Calculated properties

formula & space group & theory & formation energy [eV per atom] \\
\hline
Cs3Ag2AuBi2 & C2/m & DFT-r2SCAN & -0.40 \\
LaCu$_5$Si & No. 143 & DFT-r2SCAN & -0.26 \\